Mg$_{3}$O$_{5}$Zn$_{2}$ (space group #139) (shear strain of +3.6% between the [001] and [100] directions) was studied in DFT-PBEsol, where its lowest optical phonon frequency at Γ (imaginary shown as negative) equals 115.9 1/cm, its mean phonon thermal conductivity κ$_{ph}$ at a temperature of 300 K equals 12.07 W/m-K, its κ$_{L}$ perpendicular to c at 300 K equals 13.23 W/m-K and its orientation-averaged phonon thermal conductivity at 300 K for isotopically pure material equals 12.31 W/m-K.